Calculated properties

SevenNet-0 (machine-learned potential) predicts that La4IrRh3Au2 (space group Cm) (+1.5% uniaxial strain along [100]) has a strain energy per atom of 0.747 meV per atom and a uniaxial stress (tension positive) of 0.661 GPa. MACE-MPA-0 (machine-learned potential) gives TiMoVO6 (space group P-31c) (remark: without LO-TO splitting) a highest-frequency Γ mode without LO–TO splitting of 623 cm-1. r2SCAN predicts that CuCaO2 (space group Pmmn) has a maximum spin magnetic moment on a single atom of 0.622 Bohr magnetons. As measured, CuCaO2 (P4/mmm) has an ordered moment of 0.51 μB (for Cu). PBEsol predicts that ordered Sn0.375Ge0.625 (space group R3m) has a formation enthalpy of 0.08 eV atom⁻¹. TM gives Ru4YSi6 (space group I-42m) (uniaxial strain ∥ [110]: -4.5%) an electronic density of states near the Fermi level (within about 0.4 eV) of 0.362 states/eV per atom. GW (G0W0@r2SCAN) gives BiInRb2Br6 (space group Fm-3m) a strong optical absorption onset E_onset at 10 μm⁻¹ of 2.375 eV, a reflectivity at 589 nm of 20.35 %, a RI at 589 nm of 2.590, an extinction coefficient κ (λ = 589 nm) of 0.343, a RI at 193 nm of 1.472 and an extinction coefficient κ (λ = 193 nm) of 0.874. HSE06 gives SnPb3SeTe2S (space group Pmm2) (46% unlike-species pairs, Pmm2 ordering) an average volume per atom of 30.8 Å³/atom. DD-RSH-CAM predicts that NbScSrBaO6 (space group R3) has a calculated Eg of 5.41 eV. HSE06+D3 gives alpha-CF4 (P = 8 GPa) a calculated Eg of 12.97 eV. r2SCAN predicts that delta′-Ti2N has a reflectivity at 589 nm of 53.76 %, a RI at 589 nm of 3.168, an extinction coefficient κ (λ = 589 nm) of 3.168, a RI at 193 nm of 1.671 and an extinction coefficient κ (λ = 193 nm) of 1.851. HSE06 gives PbGe2Si5 (space group Pmm2) (P = 6 GPa) a calculated Eg of 0.27 eV. r2SCAN predicts that ordered PbSnSe0.25Te1.75 (space group R3m) has a formation enthalpy of -0.40 eV atom⁻¹. MGGAC predicts that ZnIrFeTi (space group F-43m) (FM configuration) has a net spin moment of 0.33 Bohr magnetons per atom. PBEsol predicts that VMoSi (space group Pnma) has an average volume per atom of 13.5 Å³/atom. HSE06 gives Au3Sr4Sb (space group I4/mmm) a bulk modulus B of 38 GPa. SCAN gives InAuNb (space group P63/mmc) a formation enthalpy of -0.15 eV atom⁻¹. r2SCAN+D3(BJ) predicts that C8H4N2S2 (space group P21/c) (P = 6 GPa) has a cell length a of 3.445 Å, a lattice constant b of 15.65 Å, a unit-cell parameter c of 6.301 Å, a density ρ of 2.139 g/cm^3, a mean nearest-neighbour distance of 1.259 Å and a smallest first-neighbour distance of hydrogen of 1.076 Å. evGW0@r2SCAN predicts that Ba2LaTaO6 (space group R-3) (+1.5% uniaxial strain along [1-100]) has a calculated minimum direct band gap of 5.505 eV. HSE06+D3 gives beta-O (space group R-3m) (+1% biaxial strain parallel to (0001)) (remark: doubtful: two programs disagree under rVV10) a hole effective mass (harmonic mean over directions) of 4.947 m₀. r2SCAN predicts that ordered Sc0.25Al0.75N (space group R3m) (in the GaAl3N4 lattice) has a mean nearest-neighbour distance of 1.867 Å and an average of the 4 shortest interatomic distances from the Sc site of 2.006 Å. r2SCAN predicts that Pt5Al3 (space group Pbam) has an average volume per atom of 14.5 Å³/atom. r2SCAN predicts that In3Na2TiO6 (space group C2/m) has a density ρ of 4.887 g/cm^3, a mean nearest-neighbour distance of 2.079 Å, a cell length a of 12.53 Å, a lattice constant b of 9.999 Å, a unit-cell parameter c of 5.837 Å and an angle β between the conventional lattice vectors a and c of 96.92 °. TASK gives CaMoO4 (space group I41/a) (at 16 GPa) (remark: doubtful) a hole effective mass (harmonic mean over directions) of 2.216 m₀. r2SCAN-L predicts that SrAsH (space group R3m) (+1.5% biaxial strain parallel to (0001)) has an average volume per atom of 22.5 Å³/atom. r2SCAN+D3(BJ) gives Co2S (space group Cmcm) (at 2 GPa) a maximum first-shell S–neighbour separation r_max of 2.155 Å and a change in cell volume of -3.001 %. LAK predicts that hcp Al (strained +3.6% in shear between [0001] and [11-20]) (remark: doubtful: the k-mesh, or the interpolation on it, may be too coarse) has a strain energy per atom of 2.760 meV per atom and a shear stress component of 1.202 GPa. LDA predicts that CBrN (space group I4mm) has an average volume per atom of 23.7 Å³/atom. HSE12s predicts that CrRb3Te4 (space group I-43m) has a net spin moment of 0.12 Bohr magnetons per atom. HSE06 gives Mo5Ti2 (space group R-3m) a calculated Eg of 0.00 eV. r2SCAN gives Co7Pd3 (space group C2/m) an average volume per atom of 12.3 Å³/atom. MACE-MPA-0 (machine-learned potential) gives MnTaNb (space group P3m1) a bulk modulus B of 188 GPa. MGGAC predicts that Co3RuMoNb (space group R3m) has an electronic density of states near the Fermi level (within about 0.2 eV) of 0.891 states/eV per atom, a near-EF spin polarization of -16.25 % and a maximum spin magnetic moment on a single atom of 1.757 Bohr magnetons.